formula & space group & case & method & remark & result \\
\hline
LaCr$_{2}$Si$_{2}$C & P4/mmm & - & r²SCAN & - & imaginary part of the interband dielectric function averaged over 800–2500 nm 32.5; ⟨σ$_{abs}$⟩/V over the 700–1350 nm band for a small sphere in H₂O 5.3 μm² per μm³; ⟨σ$_{abs}$⟩/V over the 400–700 nm band for a small sphere in H₂O 12.9 μm² per μm³ \\
Ti$_{4}$InAlN$_{2}$ & P$\bar{3}$m1 & - & r2SCAN+rVV10 & without scattering by electrons; metallic, and in good metals electrons carry most of the heat; the lattice part leaves out scattering by electrons, so may be too high & BTE-calculated LTC along the a axis at 300 K using r2SCAN 29.41 W m-1 K-1; phonon thermal conductivity along b at 300 K from r²SCAN Boltzmann transport calculations 29.41 W m-1 K-1; c-axis lattice thermal conductivity at 300 K from the Boltzmann transport equation with r2SCAN 6.10 W m-1 K-1; lattice contribution to the thermal conductivity at 300 K (directional average, single isotope per element, r2SCAN + BTE) 22.92 W m-1 K-1; lattice contribution to the thermal conductivity at 300 K, maximized over direction (Boltzmann equation, r2SCAN functional) 29.41 W m-1 K-1 \\
La$_{5}$Ge$_{3}$ & P6$_{3}$/mcm & - & r²SCAN & - & width of the photon-energy range with indefinite permittivity 0.00 eV; chroma C* 1; color coordinate L* 74; colour coordinate a* 0.00; colour coordinate b* -1; lowest plasma energy E$_{p}$ over electric-field directions 1.66 eV \\
Cu$_{3}$AsSe$_{2}$S$_{2}$ & C2 & - & Boltzmann equation in r2SCAN & without scattering by electrons & κ$_{L}$,max/κ$_{L}$,min at 300 K (r2SCAN, BTE) 1.09; lattice thermal conductivity along the least conductive direction at 300 K (BTE, r2SCAN) 3.47 W m-1 K-1; Tr(κ$_{L}$)/3 (r2SCAN, T = 300 K) 3.61 W m-1 K-1 \\
Sr$_{3}$Sc$_{4}$O$_{9}$ & R3 & - & G0W0 with spin-orbit coupling & - & calculated band gap 5.6 eV \\
Sr$_{4}$ZrN$_{4}$ & P$\bar{1}$ & temperature: 600, bands: hse06, doping: 19 & Boltzmann transport at a constant relaxation time (r2SCAN's bands fitted to HSE06's, with spin-orbit coupling) & - & Seebeck coefficient at 600 K and an electron concentration of 10¹⁹ cm⁻³ in the constant relaxation time approximation -268 uV/K; conductivity mass of electrons (n = 10¹⁹ cm⁻³, T = 600 K) 0.42 m_e; N$_{v}$*K* (n-type, 10¹⁹ cm⁻³, 600 K) 0.9; doping-optimized n-type power factor at 600 K for a 10 fs scattering time 7.0 μW/(cm K²); maximum n-type power factor along the best axis at 600 K (τ = 10 fs) 8.7 μW/(cm K²); n-type PF_best/PF_worst at 600 K and the optimal doping for the best axis 1.7 \\
Ti$_{3}$AuO & Pm$\bar{3}$m & - & r²SCAN & - & highest magnetic moment on any atom 0.40 Bohr magnetons; saturation magnetisation μ_0M_s 0.32 T; Fermi-level spin polarization magnitude 56 %; E(lowest non-FM order) − E(FM) 14 meV per magnetic atom \\
ordered Sn$_{0.5}$Ge$_{0.5}$O$_{2}$ & Cmmm & - & Boltzmann equation in r2SCAN & - & ratio of coherence conductivity κ$_{c}$ to total lattice thermal conductivity κ$_{L}$ at 300 K (BTE with the r2SCAN functional) 1.00 %; κ$_{L}$,max/κ$_{L}$,min at 300 K (r2SCAN, BTE) 1.49; lattice thermal conductivity along the least conductive direction at 300 K (BTE, r2SCAN) 25.78 W m-1 K-1; mean fractional phonon linewidth at T = 300 K from r²SCAN Boltzmann transport calculations 1.10 %; average lattice thermal conductivity at 300 K from the Boltzmann transport equation with r2SCAN 33.24 W m-1 K-1 \\
K$_{3}$BrCl$_{2}$ & Immm & - & optB86b-vdW & - & cell volume per atom 32 A^3/atom \\
Li$_{5}$Sn & P6/mmm & - & r²SCAN & - & cell volume per atom 18 A^3/atom \\
Cu$_{2}$Ga$_{2}$Te$_{3}$Se & C2 & - & DD-RSH-CAM with spin-orbit coupling & - & calculated excess of the smallest direct bandgap over the fundamental bandgap at the DD-RSH-CAM level 0.00 eV \\
K$_{5}$Sb$_{2}$P$_{2}$ (100) surface & C2/m & - & r²SCAN & - & workfunction 1.6 eV \\
Sr2ZnS3 & Pnma & (111) surface & r²SCAN & - & surface energy per unit area 0.7 J/m² \\
TiNb$_{5}$ & C2/m & - & r²SCAN & - & cell volume per atom 18 A^3/atom \\
berlinite AlPO$_{4}$ & P3$_{1}$21 & window: 150 550 & HSE & - & HSE06-calculated scattering efficiency S of the strongest Raman band in the 150–550 cm⁻¹ region 15.9 10⁻⁹ per cm and steradian; sum of HSE06 scattering efficiencies of all Raman peaks from 150 to 550 cm⁻¹ excluding longitudinal optical phonons 44.3 10⁻⁹ per cm and steradian; HSE06 peak area of the strongest Raman mode in the 150–550 cm⁻¹ region, normalized to the area of the entire spectrum 25 %; ω$_{max}$(Γ) in HSE06 without LO-TO splitting 1252 cm⁻¹ \\
Ca(N$_{3}$)$_{2}$ & Fddd & - & an independent-particle absorption spectrum (r2SCAN, shifted to HSE06's gap) & - & calculated offset of the absorption edge above E$_{g}$ 0.57 eV; optical birefringence at 589 nm 0.724; index of refraction at 589 nm 1.95 \\
Ta6Nb3Te2S3 & P21/m & - & r2SCAN+rVV10 & - & net spin moment 0.0 μB/atom \\
MoO$_{2}$ & Pnma & - & harmonic phonons in HSE06 (as a correction to r2SCAN's) & - & per-axis RMS thermal displacement of O atoms at 298 K from HSE06 0.063 angstrom; O-projected mean phonon frequency ⟨ω⟩ from HSE06 510 cm⁻¹ \\
PbAuO$_{2}$ & P$\bar{1}$ & - & Boltzmann equation in r2SCAN & - & ratio of coherence conductivity κ$_{c}$ to total lattice thermal conductivity κ$_{L}$ at 300 K (BTE with the r2SCAN functional) 5.08 %; κ$_{L}$,max/κ$_{L}$,min at 300 K (r2SCAN, BTE) 2.11; lattice thermal conductivity along the least conductive direction at 300 K (BTE, r2SCAN) 1.76 W m-1 K-1; mean fractional phonon linewidth at T = 300 K from r²SCAN Boltzmann transport calculations 2.93 %; Tr(κ$_{L}$)/3 (r2SCAN, T = 300 K) 2.72 W m-1 K-1 \\
Ho$_{3}$FeO$_{6}$ & R$\bar{3}$ & - & HSE & 4f levels left out & calculated band gap 3.9 eV \\
Al$_{3}$CrO$_{6}$ & R3 & - & r²SCAN & - & ΔH$_{f}$ -3.1 eV atom⁻¹ \\
Sc$_{4}$ZrN$_{4}$ & Cm & spin-orbit: if heavy & isotropic Eliashberg theory in r2SCAN & - & isotropic Migdal–Eliashberg critical temperature 0.1 K \\
ordered Ga$_{0.25}$Al$_{0.75}$As & P$\bar{4}$3m & - & strained cells' stresses (r2SCAN) & - & longitudinal modulus C$_{L}$ as entered in AMSET 136 GPa \\
rhombohedral Cu$_{3}$DyS$_{3}$ & #148 & - & a photodiode's simulation (drift-diffusion, with HSE06's gap and AMSET on r2SCAN's bands) & - & bandwidth (BW) as a photodiode 2.53 GHz; bandwidth × quantum efficiency 2.53 GHz; photocurrent density at saturation 217.7 A/cm²; QE at 355 nm 100 % \\